Simulation summary

With PBE, we obtain for Y$_{3}$GaO$_{6}$ (yttrium gallium oxide) [R3, no. 146] (remark: doubtful) a direction-averaged hole mass m$_{h}$ (harmonic mean) of 2.730 mₑ.